Calculated properties

DFT-r2SCAN predicts that Si3Ge (P-4m2) with B on 0.521% of the Si sites (1.9×10²⁰ cm⁻³) (ordered alloy, periodic array of neutral dopants, site beside 4 Si, at the undoped r2SCAN lattice, site symmetry -42m, no spin-orbit coupling) (remark: not checked against measurements) has a calculated band gap E_g of the undoped host of 0.553 eV.

LAK on r2SCAN geometries predicts that gallium-doped InAs (F-43m) with a dopant concentration of 2.8×10²⁰ atoms/cm³ (1.56% of the indium replaced) (periodically repeated neutral impurity, at the pure host's r2SCAN+rVV10 lattice constants, SOC not included) (remark: not checked against measurements) has a calculated band gap E_g of the undoped host of 0.594 eV and a calculated E_g between filled and empty bands (doped supercell, sampled k-points) of 0.577 eV.

LAK on r2SCAN geometries gives MgZnO2 (Pmc21) with F on 1.56% of the O sites (6.6×10²⁰ cm⁻³) (ordered alloy, periodic array of neutral dopants, site beside 2 Mg and 2 Zn, at the undoped r2SCAN lattice, site symmetry m, no spin-orbit coupling) (remark: not checked against measurements) a calculated band gap E_g of the undoped host of 2.854 eV.

LAK on r2SCAN+rVV10 geometries gives 2H-MoTe2:Nb (P63/mmc, [Nb] = 2.6×10²⁰ cm⁻³, 2% of Mo sites) (non-SOC calculation, bulk layered phase, ordered array of charge-neutral dopants, undoped lattice constants from r2SCAN+rVV10) (remark: not checked against measurements) a calculated band gap E_g of the undoped host of 0.942 eV.

HSE06 on r2SCAN+rVV10 geometries predicts that 2H-WS2 (P63/mmc) with C on 2.08% of the S sites (7.7×10²⁰ cm⁻³) (bulk layered crystal, periodic array of neutral dopants, at the undoped r2SCAN+rVV10 lattice, no spin-orbit coupling) (remark: not checked against measurements) has a calculated band gap E_g of the undoped host of 1.576 eV and a calculated E_g between filled and empty bands (doped supercell, sampled k-points) of 0.955 eV.